Simulation summary

1. Co single atom + V_Se(top) in free-standing 1T-HfSe2 monolayer, at the top of the penetration barrier: r2SCAN+rVV10 out-of-plane position relative to the sheet centre plane 0.32 Å, Bader charge on the Co atom -0.29 e, shortest Co-Hf distance 2.42 Å, shortest Co-Se distance 2.62 Å, deformation energy, E_def, of the 2D sheet 0.24 eV
2. one Fe atom on free-standing monolayer 1H-MoS2 with two neighbouring S vacancies in the upper face, where it lands from above: r2SCAN+rVV10 (remark: this method missed its lab check) out-of-plane position relative to the sheet centre plane 1.82 Å
3. one Rh atom on free-standing monolayer 1H-MoTe2 with O in place of one Te of the upper face, at its deepest site: r2SCAN+rVV10 out-of-plane position relative to the sheet centre plane -0.08 Å, Bader charge on the Rh atom -0.22 e, local magnetic moment on the Rh atom from Hirshfeld partitioning 0.04 μ_B, M_tot 1 μ_B, shortest Rh-O distance 2.27 Å, shortest Rh-Mo distance 2.44 Å
4. single Ru atom on suspended single-layer InSe with one V_Se in the top face, at the top of the penetration barrier: r2SCAN+rVV10 out-of-plane position relative to the sheet centre plane -3.87 Å, Bader charge on the Ru atom 0.43 e, local magnetic moment on the Ru atom from Hirshfeld partitioning 2.51 μ_B, M_tot 4 μ_B, shortest Ru-Se distance 2.53 Å, deformation energy, E_def, of the 2D sheet 0.71 eV
5. one Na atom on a free-standing 1H-MoSe2 sheet with a MoSe3 vacancy complex cut from the top side, three Se neighbours of the missing Mo being absent, deposited from above, final relaxed position: r2SCAN+rVV10 (remark: this method missed its lab check) out-of-plane position relative to the sheet centre plane 2.47 Å
6. single Mo atom on unsupported 1H-phase WS2 monolayer with one substitutional O at an upper-face S site, landing site for approach from below: r2SCAN+rVV10 (remark: this method missed its lab check) out-of-plane position relative to the sheet centre plane -3.50 Å
7. single Bi atom on suspended single-layer 1H-MoS2 with one V_S in the top face, landing site for approach from below: r2SCAN+rVV10 (remark: this method missed its lab check) out-of-plane position relative to the sheet centre plane -4.08 Å
8. In single atom on free-standing 1L 1T-PtSe2 with one V_Pt, at the top of the penetration barrier: r2SCAN+rVV10 out-of-plane position relative to the sheet centre plane -0.69 Å, Bader charge on the In atom 0.99 e, local magnetic moment on the In atom from Hirshfeld partitioning 0.02 μ_B, M_tot 1 μ_B, shortest In-Se distance 2.47 Å, shortest In-Pt distance 2.54 Å
9. single Ta atom on suspended single-layer 1H-WSe2 with one V_Se in the top face, at the top of the penetration barrier: r2SCAN+rVV10 out-of-plane position relative to the sheet centre plane -3.59 Å, Bader charge on the Ta atom 0.71 e, local magnetic moment on the Ta atom from Hirshfeld partitioning 3.28 μ_B, M_tot 3 μ_B, shortest Ta-Se distance 2.59 Å, deformation energy, E_def, of the 2D sheet 0.17 eV
10. single Ag atom on suspended single-layer GaSe with one V_Se in the top face, deposited from above, final relaxed position: r2SCAN+rVV10 (remark: this method missed its lab check) out-of-plane position relative to the sheet centre plane 2.44 Å
11. single In atom on freestanding h-BN monolayer with a 21.8° tilt grain boundary of pentagon-heptagon (5-7) pairs containing B-B bonds, at the top of the penetration barrier: r2SCAN+rVV10 out-of-plane position relative to the sheet centre plane 0.13 Å, Bader charge on the In atom 0.98 e, local magnetic moment on the In atom from Hirshfeld partitioning 0.17 μ_B, M_tot 1 μ_B, shortest In-N distance 1.98 Å, shortest In-B distance 2.02 Å
12. one Co atom on free-standing monolayer 1T-ZrS2 with one S vacancy in the upper face, where it lands from above: r2SCAN+rVV10 (remark: this method missed its lab check) out-of-plane position relative to the sheet centre plane 1.79 Å